Computed values

| Compound | Space group | System | Functional | Remark | Calculated bandgap energy [eV] |
|---|---|---|---|---|---|
| Y3Cu2Au | #123 | - | PBEsol | - | 0.00 |
| SrLaGe4 | #119 | (100) slab, 4.5 Å film | HSE06 | - | 0.00 |
| vacancy-ordered double perovskite Rb2ZrCl6 | - | (111) slab, 11.7 Å film | PBEsol | - | 3.63 |
| Au2CuPbTe4 | #42 | - | GAM | - | 0.00 |
| beta-LiAlH4 | - | (001) slab, 7.8 Å film | HSE06 | - | 5.45 |
| V2Ru3Ge2 | #160 | (11-20) slab, 6.2 Å film | HISS | doubtful | 0.26 |
| Tl2PtCl6 | Fm-3m | - | r²SCAN+SOC | - | 1.74 |
| Ba3La3AsP2Se3 | Cm | - | B3PW91 | - | 1.85 |